{"formula": "TiMn2S4", "sg": "C2/m", "case": "(010) slab, slab thickness = 8.2 Å", "xc": "DFT (LDA)", "calculated bandgap [eV]": 0.00}
{"formula": "AgAu3Pt5Pd2", "sg": "Cm", "xc": "PET-OMat-S (machine-learned potential)", "atomic volume [Å3/atom]": 16.3}
{"formula": "TiPdZn2", "sg": "F-43m", "case": "(110) surface, 10.8 Å film", "xc": "optB88-vdW", "remark": "doubtful: it includes the strain energy of another functional's geometry", "surface energy γ [J m-2]": 1.60}
{"formula": "rock-salt InTe", "case": "Lu_In, substituted fraction x = 1/16", "xc": "optB88-vdW", "DOS within ~0.4 eV of E_F [states/eV per atom]": 0.475}